1. C_O with an additional H near the a-SiO2/a-InGaZnO4 interface, model 2, distance from interface 1 into the amorphous SiO2: 1.7 Å: HSE06 (remark: one site in one model; the passivant doesn't stay bonded at the defect; includes a wider rearrangement of the stack; an unsure charge correction; this method missed its lab check) (+4/+1) charge transition level above the VBM of amorphous InGaZnO4 1.54 eV
2. Cu on Si's site near the interface of pseudomorphic Si0.75Ge0.25 on Si(001), 2.0 Å into the Si from interface 1, at a site bonded to 4 Si: HSE06 (remark: one site in one model; one charge is only metastable) E(+1/0) − EV, with EV of Si0.75Ge0.25 -0.10 eV, (+1/0) charge transition level below the CBM of Si0.75Ge0.25 1.01 eV, trap energy ET − EV for the +1/0 transition, referenced to the Si valence band 0.17 eV, thermodynamic transition level (+1/0), energy below the conduction band minimum of Si 0.96 eV, E(-2/-3) − EV, with EV of Si0.75Ge0.25 1.08 eV, (-2/-3) charge transition level below the CBM of Si0.75Ge0.25 -0.17 eV
3. a single Al adatom on monolayer 1T-SnS2: HSE06//r²SCAN+rVV10 (remark: the same calculation in r2SCAN+rVV10 missed its lab check on barriers; the program warned about an electronic state; may depend on the cell and k-mesh) activation energy for adatom hopping along the easiest direction 1.551 eV
4. GeSe2 with an amorphous structure, reaction Se-Se + HCl → Se-Cl + H-Se of one molecule with one Se-Se bond, mean value for 3 representative bonds: PBE0-D3(BJ) on r²SCAN+rVV10 geometries (remark: barely checked against measurements; a learned potential made the glass; probably about 0.2 eV too low, to judge by coupled cluster on molecules; many such bonds gave no path; at some sites the attacked bond doesn't fully break; at some sites the gap nearly closes, so one determinant may be unreliable) E(TS) − E(free molecule) − E(empty glass) 1.56 eV, activation energy relative to the molecule's lowest-energy state next to the bond 1.99 eV